Gd₃Mg₂Na₃S₈ (C2) was studied in DFT-PBE, where its largest atomic moment equals 6.88 μB, its magnetisation equals 0.23 T and its lead of parallel spins over the best other order equals -3.1 meV per magnetic atom.